DFT results

Calculations on tetragonal Na2BeGeO4 (I-4) with r2SCANh yield a formation enthalpy of -2.2 eV/atom. Calculations on orthorhombic CoFe3O6 (Pna2_1) with r2SCAN yield a formation enthalpy of -1.6 eV/atom. Calculations on hexagonal ordered Cs0.5Na0.5O (P6_3/mmc) with r2SCAN yield a formation enthalpy of -1.1 eV/atom. Calculations on NaBe2(BO3)F2 (P321) with r2SCAN yield a formation enthalpy of -2.9 eV/atom.